DFT results

Ge at the Σ11 (113)[1-10] symmetric tilt grain boundary in fcc Cu, one solute atom per 0.85 nm² / PBEsol (remark: the same calculation in r2SCAN missed its lab check) / segregation energy at the most stable site, relative to a substitutional site in bulk Cu (negative = favorable segregation): -0.15 eV